Computed values

Compound & Space group & System & Method & Remark & Result \\
\hline
Si2TiS3Se3 & #156 & - & r²SCAN+D3(BJ) & - & volume 19.9 Å³ per atom \\
Hf5Ta & #189 & - & PET-OMat-S (machine-learned potential) & without LO-TO splitting & highest zone-center phonon frequency 141 cm⁻¹ \\
SbGaSe2Te & #8 & - & rev-vdW-DF2 & - & density of states within about 0.2 eV of the Fermi level 0.089 states/eV per atom \\
Sc5Co4Ni & #123 & +2.4% axial strain along [100] at fixed cross-section & LDA & - & density of states within about 0.2 eV of the Fermi level 0.665 states/eV per atom; spin polarisation near the Fermi level 8.60 %; largest spin moment on one atom 0.206 μB \\
sodium yttrium sulfide & #164 & - & sX-LDA & - & computed smallest direct gap 3.495 eV \\
ZrNbCN & #11 & - & HSE06 & - & volume 11.6 Å³ per atom \\
thallium(I) hexafluoroarsenate & #166 & in the TlSbF6 lattice & PBEsol & without LO-TO splitting & highest zone-center phonon frequency 640 cm⁻¹ \\
ScInW2O8 & #164 & at 6 GPa & r²SCAN & - & lattice constant a 5.720 Å; lattice constant c 6.785 Å; density 5.662 g/cm³; mean distance to the nearest neighbour 1.865 Å; shortest distance from O to its first shell of neighbours 1.742 Å; longest distance from O to its first shell of neighbours 1.778 Å \\